DFT results

Within r2SCAN, BaCeSn2S6 (Pmc21) is found to have a number of electrons in occupied 5p states per Ba atom of 6.0, a Ba 5p-band center vs. EF (occupied states) of -13.34 eV, a number of electrons in occupied 5d states per Ce atom of 1.8, a number of electrons in occupied 4f states per Ce atom of 1.2, a Ce 4f-band center vs. EF (occupied states) of -0.45 eV and a number of electrons in occupied 5s states per Sn atom of 1.4.
Ca2 Ge3 Pd4 Sb1 (P4̄m2, No. 115) was studied in r2SCAN, where its minimum palladium–germanium bond distance d_min equals 2.45 angstrom, its minimum palladium–antimony bond distance d_min equals 2.65 angstrom and its minimum calcium–palladium bond distance d_min equals 3.31 angstrom.
Within r2SCAN, Ag1 Pt9 Ta2 (P4/mmm, No. 123) is found to have a shear modulus of elasticity of 93.2 GPa, an E-modulus of 249 GPa, a Poisson's ratio (μ) of 0.33, a ρ of 19.7 g/cm³, a K of 251 GPa and a universal anisotropy index (5G_V/GR + KV/KR − 6) of 0.38.
C₂H₅ClN₆PbS (P2₁/c, No. 14) was studied in r2SCAN+rVV10, where its bulk modulus equals 26 GPa.
Within r2SCAN, Ge1 La2 Pd4 Pt2 (I4/mmm, No. 139) is found to have a volume-normalised absorption cross-section of a small spherical particle in water over 400–700 nm of 16 μm²/μm³ and a volume-normalised absorption cross-section of a small spherical particle in water over 700–1350 nm of 5.4 μm²/μm³.
Within HSE06, tetragonal garnet calcium metagermanate is found to have a computed VBM–CBM gap of 4.58 eV.
Li2 Np1 Pu1 S4 (P2/m, No. 10) was studied in r2SCAN, where its absolute difference between majority- and minority-spin VBM energies equals 2.22 eV and its E_CBM(opposite spin) − E_CBM equals 0.83 eV.
Within r2SCAN, O8 P2 Sr1 Zr1 (C2/m, No. 12) is found to have a Vzz(Sr) of -6.18 ×10²¹ V/m², an EFG asymmetry parameter η at the Sr site of 0.72, a modulus of the strontium nuclear quadrupole coupling e²Qq/h of 45.6 MHz, a position of the highest-frequency peak in the strontium NQR spectrum of 7.26 MHz, a Vzz(Zr) of -8.76 ×10²¹ V/m² and an EFG asymmetry parameter η at the Zr site of 0.37.